Computed values

hybrid DFT (HSE06) gives a W dopant on a Ga site (WGa) in gallium arsenide (GaAs) (charge +1, spin 1, about Td symmetry, nucleus: As with 4 Ga at 2.45 to 2.46 Å, 4.72 Å from the atom with the most spin, mean of 12 alike) (remark: the isotropic part lacks core polarization; in a test radical the isotropic part was over 25% off the all-electron value) a smallest-magnitude principal value of the ⁷⁵As hyperfine tensor of 1.45 MHz, a principal HFCC A(⁷⁵As), intermediate in magnitude of 2.16 MHz and a largest-magnitude principal value of the ⁷⁵As hyperfine tensor of 2.99 MHz.